An O atom (neighbours Ga at 1.88 Å (which has 4 O), Ga at 1.90 Å (4 O), Ga at 1.93 Å (4 O); 3.81 Å from the defect) at an O vacancy (charge +2; the missing O was bonded to 3 Ga; nearest metals Ga at 1.7 Å, Ga at 2.1 Å, Ga at 2.2 Å, Ga at 2.5 Å and Ga at 3.3 Å) in amorphous In-Ga-O with In:Ga = 1:5 was studied in LAK with a full core hole on r²SCAN geometries (remark: such values missed their lab check; a learned potential made the glass), where its oxygen K-edge absorption threshold shift ΔE relative to the same atom in the absence of the defect equals 0.67 eV and its centre-of-gravity shift of the O K-edge absorption spectrum with respect to the same atom in the defect-free cell equals -0.24 eV. antipolar orthorhombic (Pbca) HfO2 with Y on 6.25% of the cation sites and compensating vacancies on 1.56% of the O sites (clamped to the polar phase's (111) plane at 0% biaxial strain, in its own lowest orientation, one quasi-random Hf30Y2O63 cell) was studied in DFT (PBEsol) (remark: not checked against measurements), where its relative energy (polar Pca2_1 film = 0) equals -10.3 meV per formula unit. Within r²SCAN on HSE06 geometries, a N–N defect pair (N_O–N_O) in monoclinic ZrO₂ (#14) (charge +2, spin 1, on the O site with 3 Zr at a mean 2.09 Å and the O site with 3 Zr at a mean 2.09 Å, about C1 symmetry, nucleus: Zr with 5 O at 2.03 to 2.17 Å and 2 N at 2.23 to 2.38 Å, 2.23 Å from the atom with the most spin) (remark: the ground state is unsure) is found to have a Voronoi atomic spin population ρ of 0.099 electrons. Within HSE06 hybrid DFT, Al on Sn's site in rutile SnO2 (P42/mnm) (net spin 2 μB at charge +1 and 1 μB at charge 0) (remark: such energies were too low in their lab check) is found to have a vertical PL energy, conduction band electron captured by the defect at q = +1 of 1.47 eV and a vertical photoionization energy for hole emission from charge state +1 of 1.39 eV.